AK13 run on In2GaAlSb4 (R3m) finished: hole effective mass mh* harmonically averaged over directions = 0.095 m_0
r2SCAN+D4 run on wurtzite GaP finished: low-frequency dielectric constant = 11.0 [measured: GaP (F-43m): static permittivity = 11 (298 K)]